First-principles data

At the r2SCAN level, CuIrF6 (P-1, triclinic) shows an elastic stiffness C11 of 72.6 GPa, an elastic stiffness C12 of 17.7 GPa, an elastic stiffness C13 of 39.9 GPa, an elastic stiffness C22 of 50.3 GPa, an elastic stiffness C23 of 33.4 GPa and an elastic stiffness C33 of 89.9 GPa.

According to r2SCAN, LiBa3Re2O9 (P-3m1, trigonal) has an average QTAIM charge of Li of 0.92 e, an average QTAIM charge of Ba of 1.60 e, an average QTAIM charge of Re of 2.62 e and an average QTAIM charge of O of -1.22 e.